Computed values

| Crystal | System | Theory | Remark | Result |
|---|---|---|---|---|
| TiSi2 deposition by thermal ALD on (111)-oriented, silicon-terminated C54 TiSi2 exposed to Ti(N(CH3)2)4 and then SiH2I2 in each cycle | doses: 10 Pa for 2 s then 100 Pa for 10 s, with 5 s purges | a mean-field microkinetic model on rev-vdW-DF2 (worse than guessing on published processes) | this model missed its lab check; growth from the precursor alone may be false; the model has no sink for the precursor's carbon, so any that stays limits growth; saturation is unsure, as dense layers rebuild the surface; no growth of TiSi2, with solid SiC favoured; that may be false, as this functional puts deposition too far uphill | net Si growth per cycle at 100 °C 0.00 atoms/nm²; net Ti growth per cycle at 100 °C 0.00 atoms/nm² |
| thermal ALD, film: WSi2, starting surface: tetragonal WSi2(112), Si-terminated, pulse sequence: WCl6, SiH3CH3 | doses: 10 Pa for 2 s then 100 Pa for 10 s, with 5 s purges | a mean-field microkinetic model on rev-vdW-DF2 (worse than guessing on published processes) | this model missed its lab check; some by-products' volatility is assumed; saturation is unsure, as dense layers rebuild the surface; by-products leave only because the model's crowding weakens their binding; self-limited growth, with solid C favoured; the amount may depend on the film's assumed reach | net Si growth per cycle at 400 °C 6.5 atoms/nm²; net W growth per cycle at 400 °C 3.2 atoms/nm² |
| three-step thermal ALD of TaSi2 with TaCl5, SiH4 and H2 pulses, in that order, on Si-terminated TaSi2(10-12) | doses: 10 Pa for 2 s then 100 Pa for 10 s then 100 Pa for 10 s, with 5 s purges | a mean-field microkinetic model on optB88-vdW//rev-vdW-DF2 (worse than guessing on published processes) | this model missed its lab check; some by-products' volatility is assumed; saturation is unsure, as dense layers rebuild the surface; self-limited growth; the amount may depend on the film's assumed reach | net Si growth per cycle at 400 °C 4.5 atoms/nm²; net Ta growth per cycle at 400 °C 2.3 atoms/nm² |